Computed values

Within r2SCAN shifted to the HSE06 gap+SOC, K$_4$TlCl$_5$ (I4/m) is found to have a direct absorption onset at α = 1 μm⁻¹ of 4.43 eV, a calculated offset of the absorption onset above the band gap of 0.00 eV, a direct absorption onset at α = 10 μm⁻¹ of 4.43 eV, an absorption coefficient at 589 nm from direct transitions of 0.00 per μm and a maximum theoretical PV efficiency for a 0.5-micrometer-thick absorber (direct absorption only) of 0.0 %.
C$_{12}$H$_{12}$Ag$_2$CoN$_8$ (P-42$_1$c) was studied in r2SCAN+rVV10 shifted to the HSE06 gap, where its direct absorption onset at α = 1 μm⁻¹ equals 4.45 eV, its calculated offset of the absorption onset above the band gap equals 0.02 eV, its direct absorption onset at α = 10 μm⁻¹ equals 4.63 eV, its absorption coefficient at 589 nm from direct transitions equals 0.00 per μm and its maximum theoretical PV efficiency for a 0.5-micrometer-thick absorber (direct absorption only) equals 0.0 %.
Within r2SCAN shifted to the HSE06 gap, BaCmF$_5$ (C2/c) is found to have a direct absorption onset at α = 1 μm⁻¹ of 7.40 eV, a calculated offset of the absorption onset above the band gap of 0.16 eV, a direct absorption onset at α = 10 μm⁻¹ of 8.70 eV, an absorption coefficient at 589 nm from direct transitions of 0.00 per μm and a maximum theoretical PV efficiency for a 0.5-micrometer-thick absorber (direct absorption only) of 0.0 %.
Within r2SCAN+U shifted to the HSE06 gap, KTl2CeCl6 (P21/c) is found to have a direct absorption onset at α = 1 μm⁻¹ of 5.96 eV, a calculated offset of the absorption onset above the band gap of 1.30 eV, a direct absorption onset at α = 10 μm⁻¹ of 7.50 eV, an absorption coefficient at 589 nm from direct transitions of 0.00 per μm and a maximum theoretical PV efficiency for a 0.5-micrometer-thick absorber (direct absorption only) of 0.0 %.
Within r2SCAN+rVV10 shifted to the HSE06 gap, Cs2LiCdBr5 (Cmc21) is found to have a direct absorption onset at α = 1 μm⁻¹ of 4.42 eV, a calculated offset of the absorption onset above the band gap of 0.29 eV, a direct absorption onset at α = 10 μm⁻¹ of 5.20 eV, an absorption coefficient at 589 nm from direct transitions of 0.00 per μm and a maximum theoretical PV efficiency for a 0.5-micrometer-thick absorber (direct absorption only) of 0.0 %.
C$_{17}$H$_{15}$BrN$_2$O$_3$ (P-1) was studied in r2SCAN+rVV10 shifted to the HSE06 gap, where its direct absorption onset at α = 1 μm⁻¹ equals 4.63 eV, its calculated offset of the absorption onset above the band gap equals 0.07 eV, its direct absorption onset at α = 10 μm⁻¹ equals 4.72 eV, its absorption coefficient at 589 nm from direct transitions equals 0.00 per μm and its maximum theoretical PV efficiency for a 0.5-micrometer-thick absorber (direct absorption only) equals 0.0 %.
Within r2SCAN shifted to the HSE06 gap, Sr$_2$CaTi$_3$O$_9$ (Fmm2) is found to have a direct absorption onset at α = 1 μm⁻¹ of 3.87 eV, a calculated offset of the absorption onset above the band gap of 0.29 eV, a direct absorption onset at α = 10 μm⁻¹ of 4.11 eV, an absorption coefficient at 589 nm from direct transitions of 0.00 per μm and a maximum theoretical PV efficiency for a 0.5-micrometer-thick absorber (direct absorption only) of 0.3 %.
Within r2SCAN+U shifted to the HSE06 gap, K$_2$VO(P$_2$O$_7$) (P4bm) is found to have a direct absorption onset at α = 1 μm⁻¹ of 5.44 eV, a calculated offset of the absorption onset above the band gap of 1.11 eV, a direct absorption onset at α = 10 μm⁻¹ of 7.09 eV, an absorption coefficient at 589 nm from direct transitions of 0.00 per μm and a maximum theoretical PV efficiency for a 0.5-micrometer-thick absorber (direct absorption only) of 0.0 %.
Within r2SCAN+rVV10 shifted to the HSE06 gap, Zr2Te4O11Br2 (P-1) is found to have a direct absorption onset at α = 1 μm⁻¹ of 4.00 eV, a calculated offset of the absorption onset above the band gap of 0.35 eV, a direct absorption onset at α = 10 μm⁻¹ of 4.16 eV, an absorption coefficient at 589 nm from direct transitions of 0.00 per μm and a maximum theoretical PV efficiency for a 0.5-micrometer-thick absorber (direct absorption only) of 0.1 %.
phenacite-type dilithium tungstate was studied in r2SCAN shifted to the HSE06 gap, where its direct absorption onset at α = 1 μm⁻¹ equals 6.83 eV, its calculated offset of the absorption onset above the band gap equals 0.05 eV, its direct absorption onset at α = 10 μm⁻¹ equals 6.91 eV, its absorption coefficient at 589 nm from direct transitions equals 0.00 per μm and its maximum theoretical PV efficiency for a 0.5-micrometer-thick absorber (direct absorption only) equals 0.0 %.
CsY(SeO$_3$)Cl$_2$ (P2$_1$/c) was studied in r2SCAN+rVV10 shifted to the HSE06 gap, where its direct absorption onset at α = 1 μm⁻¹ equals 6.01 eV, its calculated offset of the absorption onset above the band gap equals 0.05 eV, its direct absorption onset at α = 10 μm⁻¹ equals 6.39 eV, its absorption coefficient at 589 nm from direct transitions equals 0.00 per μm and its maximum theoretical PV efficiency for a 0.5-micrometer-thick absorber (direct absorption only) equals 0.0 %.
Within r2SCAN shifted to the HSE06 gap, ordered Na$_{0.5}$Li$_{0.5}$NO$_3$ (C2/c) is found to have a direct absorption onset at α = 1 μm⁻¹ of 5.61 eV, a calculated offset of the absorption onset above the band gap of 0.60 eV, a direct absorption onset at α = 10 μm⁻¹ of 6.20 eV, an absorption coefficient at 589 nm from direct transitions of 0.00 per μm and a maximum theoretical PV efficiency for a 0.5-micrometer-thick absorber (direct absorption only) of 0.0 %.